Calculated properties

Calculations on AlH3 [R-3c] with BEEF-vdW, with its ensemble's spread yield a ΔEf of 0.00 eV per atom. In the lab, it shows a formation enthalpy of -2.73 kcal/mol (hexagonal, 298.15 K, decomposition calorimetry).
With PBE+D3, we obtain for CaI2 [P-3m1] a ΔEf of -1.65 eV per atom. Experiment gives CaI2 (P-3m1) a formation enthalpy of -533 kJ/mol, or -1.84 eV/atom (298 K).